DFT results

| formula | symmetry | method | remark | ω_max(Γ) [1/cm] |
|---|---|---|---|---|
| MgSeO4 | Pnma | r²SCAN | without LO-TO splitting | 963 |
| LaIn3 | Pm-3m | r²SCAN | without LO-TO splitting | 143 |
| Tl₂TiGe₃O₉ | P6₃/m | r²SCAN | without LO-TO splitting | 940 |
| SrTb₂S₄ | Pnma | r²SCAN | without LO-TO splitting | 346 |
| BaAu₂GeTe₂S₂ | C2 | r2SCAN+rVV10 | without LO-TO splitting | 358 |
| Zr₂Ni₂GaSb | I4̄2d | r²SCAN | without LO-TO splitting | 252 |
| cubic Laves phase PrNi₂ | - | r²SCAN | without LO-TO splitting | 209 |
| La₃AuO₆ | P2/m | r²SCAN | without LO-TO splitting | 629 |
| KOH·H₂O | P2₁/c | r²SCAN | without LO-TO splitting | 3682 |
| NaBeSb | P6₃/mmc | r²SCAN | without LO-TO splitting | 529 |
| ordered Sr₀.₅Ca₀.₅F₂ | R3̄m | r²SCAN | without LO-TO splitting | 329 |
| RbHoS2 | R-3m | r2SCAN+rVV10 | without LO-TO splitting | 283 |
| CaCrB₃O₇ | Cmme | r2SCAN+U | without LO-TO splitting | 1208 |
| MnFeSbO₆ | P4₂nm | r2SCAN+U | without LO-TO splitting | 770 |
| Ag₂CdGeTe₄ | I4̄ | r2SCAN+rVV10 | without LO-TO splitting | 215 |
| Sr3Ti2VO9 | C2/m | r2SCAN+U | without LO-TO splitting | 829 |
| RhVO4 | I41md | r²SCAN | has imaginary modes; without LO-TO splitting | 809 |
| Cu₂MoS₄ | P4̄2m | r2SCAN+rVV10 | without LO-TO splitting | 458 |
| YPSe₃S | P1̄ | r2SCAN+rVV10 | without LO-TO splitting | 581 |
| Ca₃Sn₂O₇ | Cmc2₁ | r²SCAN | without LO-TO splitting | 712 |
| Co₂MnS₄ | Fd3̄m | r²SCAN | without LO-TO splitting | 399 |
| orthorhombic inverse perovskite Sr₃SiO | - | r2SCAN+rVV10 | without LO-TO splitting | 374 |
| Sr₂PdIrO₆ | C2/m | r²SCAN | without LO-TO splitting | 727 |
| La3NiGaS7 | P63 | r²SCAN | without LO-TO splitting | 376 |